Calculated properties

## the reaction HCOOH* → CHOH* + O* on Mo(111)
harmonic transition-state theory on r2SCAN+rVV10//rev-vdW-DF2 results
remark: the same calculation in rev-vdW-DF2 missed its lab check on barriers
log₁₀ of the forward rate constant kf (s⁻¹) at 200 °C: 4.9
log₁₀ of the forward rate constant kf (s⁻¹) at 300 °C: 6.3
log₁₀ of the forward rate constant kf (s⁻¹) at 400 °C: 7.3
log10 of the reverse rate coefficient in s⁻¹ per surface site at 300 °C, for unit coverages of the reacting species: 1.5
log₁₀ of the surface reaction probability per collision from the gas phase at 300 °C: 0.0

## amorphous InGaZnO4 of low density (5.24 g/cm³), O atom (bonded to 3 Zn; 3.00 Å from the defect) at an O vacancy holding one H (charge -1; as H on metal; the missing O was bonded to 1 In and 2 Zn; nearest metals In at 1.7 Å, Zn at 1.8 Å, Zn at 1.9 Å, Zn at 2.5 Å and Zn at 3.2 Å)
DFT (r2SCAN) results
remark: such values missed their lab check; a learned potential made the glass; metals trap two of the electrons, and in HSE06 such forms are almost never as stable as charge +1
electric quadrupole coupling constant C_Q of the O-17 nucleus: 3.98 MHz
η (EFG): 0.31

## monoclinic ZrO2 (P21/c), F on O's site next to N on O's site, charge 0, on the O site with 3 Zr at 2.05 to 2.16 Å and the O site with 4 Zr at 2.15 to 2.27 Å, atom: Zr with 5 O at 2.06 to 2.26 Å, 1 N at 2.12 Å and 1 F at 2.32 Å, 2.1 Å from the defect
r2SCAN ΔSCF results
remark: such values missed their lab check, which had only other elements
Zr 3d BE shift vs. pristine crystal: -0.29 eV
initial-state Zr 3d binding-energy shift with respect to the pristine crystal: -0.17 eV
core-hole screening component of the zirconium 3d XPS chemical shift vs. the defect-free crystal: -0.12 eV

## dried a-SiO2 with strained, exposed Si atoms and 1.4 free OH groups per nm², O atom (in C8H11O2Si; bonded to C and Si; one of 2 alike) of reacted SiPh(OMe)3 (split into C8H11O2Si (on O) and CH3O (on Si)), surface concentration Γ = 0.69 nm⁻²
PBEsol ΔSCF on r2SCAN+rVV10 geometries results
remark: its lab check passed, but had no case like this; one small patch, and a learned potential made the glass; the surface is metastable, as it has a lower form; other products may be lower
O 1s binding energy (referenced to the vacuum level of the adsorbate-free surface, calibrated to one measured line): 537.07 eV
O 1s binding energy shift relative to the substrate peak: -1.10 eV

## otherwise clean Si(001)-2×1, reaction SiH2* → Si* + H2(g) (elimination from an adsorbed fragment; the group's H leaves with one of its own H atoms) bridging neighbouring atoms of two dimers in one row (Si and Si), 2.36 nm² cell
RPBE//r2SCAN+rVV10 results
remark: not checked against measurements; the reference surface relaxed to a lower form
forward activation energy: 1.85 eV
energy barrier of the reverse surface reaction, from adsorbed products: 0.83 eV

## Cl-covered Ge(111), reaction SiH3(g) + Cl* → SiH3Cl(g) (abstraction by a radical) at a surface Ge atom, 1.25 nm² cell
HSE06-D3(BJ)//r2SCAN+rVV10 with a ωB97M-V cluster correction results
remark: not checked against measurements; its electronic state is in doubt
reaction energy excluding product desorption (separated reactants to adsorbed products): -1.55 eV
ΔE_des of the gaseous product: 0.37 eV

## the reaction CH3NH* → CH3* + NH* on N/Ti-terminated TiN(100)
RPBE//rev-vdW-DF2 results
activation energy from the adsorbed reactant: 2.53 eV

## cubic In2O3 (space group Ia-3) in which Ga replaces 3.12% of the In atoms (9.5×10²⁰ cm⁻³), neutral dopants periodically arranged on sites of symmetry -3 with 6-fold oxygen coordination, undoped lattice constants from r2SCAN, SOC omitted
TASK on r2SCAN geometries results
remark: not checked against measurements; another form is close in energy, and other methods may prefer it
number of free carriers each dopant contributes to the host bands: 0.00